First-principles data

crystal; case; theory; remark; result
C2H2 adsorbate on NbSi2(10-12), Si-terminated; -; optB88-vdW//rev-vdW-DF2; the same calculation in rev-vdW-DF2 missed its lab check on binding energies; "Gibbs free energy change on adsorption (harmonic) at 200 °C and 10 Pa -1.32 eV; Gibbs free energy change on adsorption (harmonic) at 300 °C and 10 Pa -1.06 eV; Gibbs free energy change on adsorption (harmonic) at 400 °C and 10 Pa -0.80 eV"
amorphous WO3, OH coverage 4.1 nm⁻² (native WOx model); "reaction [C4H10O3P]* + Ru(tmm)(CO)3 → [C4H10O3P]Ru(tmm)(CO)2* + CO (Ru(tmm)(CO)3 = tricarbonyl(trimethylenemethane)ruthenium) at a full inhibitor layer of butylphosphonic acid (bound by BuPO3H2 + OH* → PC4H10O3* + H2O; 1.4 per nm²), less one molecule per cell,, 1.46 nm² supercell"; r2SCAN+rVV10; "not checked against measurements; an unconfirmed saddle; one patch of a glass that a learned potential made"; "E_TS relative to the separated reactants 1.51 eV; activation barrier from the adsorbed state 2.27 eV"
the gas-phase ion-pair formation e⁻ + SiMeI3 → SiMeI2⁺ + I⁻ + e⁻; -; r2SCAN-D4//ωB97X-D3(BJ); not checked against measurements; thermodynamic energy threshold E_thr at 0 K 6.95 eV
SiOCH model surface of methylated a-SiO2 (2.8 Si-CH3/nm², 1.4 OH/nm²); reaction O-H* + Mo(NtBu)2(NMe2)2 → O-Mo(NtBu)(NHtBu)(NMe2)2* (Mo(NtBu)2(NMe2)2 = bis(tert-butylimido)bis(dimethylamido)molybdenum), 1.45 nm² supercell; rev-vdW-DF2//r2SCAN+rVV10; "not checked against measurements; one patch of a glass that a learned potential made; the slab may have a lower form"; reaction energy from the separated reactants to the adsorbed products -1.12 eV